First-principles data

r2SCAN gives an O vacancy with added H and OH near the interface of SiO2 on Si(001) (model 3) (located in Si, interface 1 at a distance of 0.3 Å) (remark: one site in one model; this method missed its lab check) a O-H bond length (charge state 0) of 0.967 Å, a harmonic O-H stretch wavenumber (charge state 0) of 3726 cm-1, an anharmonic O-H stretch wavenumber (charge state 0) of 3542 cm-1, a harmonic O-D stretch wavenumber (charge state 0) of 2713 cm-1 and an anharmonic O-D stretch wavenumber (charge state 0) of 2614 cm-1.
r2SCAN predicts that the oxygen-vacancy–hydrogen complex near the interface of a-SiO2-capped β-Ga2O3(-201) (distance into β-Ga2O3 from interface 1: 1.0 Å) (remark: one site in one model; the passivant doesn't stay bonded at the defect; its depth differs with its charge; this method missed its lab check) has a O-H bond length (charge state +3) of 0.989 Å, a harmonic O-H stretch wavenumber (charge state +3) of 3240 cm-1, an anharmonic O-H stretch wavenumber (charge state +3) of 2895 cm-1, a harmonic O-D stretch wavenumber (charge state +3) of 2359 cm-1 and an anharmonic O-D stretch wavenumber (charge state +3) of 2180 cm-1.
r2SCAN predicts that the P_Si–H complex near the Si(001)/HfSiO4 interface (distance from interface 1 3.2 Å, within Si, upper (001) face adjoining HfSiO4) (remark: one site in one model; its depth differs with its charge; this method missed its lab check) has a O-H bond length (charge state +2) of 0.966 Å, a harmonic O-H stretch wavenumber (charge state +2) of 3698 cm-1, an anharmonic O-H stretch wavenumber (charge state +2) of 3485 cm-1, a harmonic O-D stretch wavenumber (charge state +2) of 2692 cm-1 and an anharmonic O-D stretch wavenumber (charge state +2) of 2580 cm-1.
r2SCAN gives O vacancy with 2 added H atoms near the amorphous Hf0.5Zr0.5O2/amorphous SiO2 interface (distance from interface 1 into the amorphous Hf0.5Zr0.5O2: 1.2 Å) (remark: one site in one model; this method missed its lab check) a O-H bond length (charge state +2) of 1.004 Å, a harmonic O-H stretch wavenumber (charge state +2) of 2947 cm-1, an anharmonic O-H stretch wavenumber (charge state +2) of 2502 cm-1, a harmonic O-D stretch wavenumber (charge state +2) of 2145 cm-1 and an anharmonic O-D stretch wavenumber (charge state +2) of 1918 cm-1.
r2SCAN gives the C_Si–H complex near the Si(001)/HfO2 interface (distance from interface 1 3.2 Å, within Si, upper (001) face adjoining HfO2) (remark: one site in one model; the passivant doesn't stay bonded at the defect; its depth differs with its charge; this method missed its lab check) a O-H bond length (charge state +1) of 0.965 Å, a harmonic O-H stretch wavenumber (charge state +1) of 3726 cm-1, an anharmonic O-H stretch wavenumber (charge state +1) of 3534 cm-1, a harmonic O-D stretch wavenumber (charge state +1) of 2713 cm-1 and an anharmonic O-D stretch wavenumber (charge state +1) of 2611 cm-1.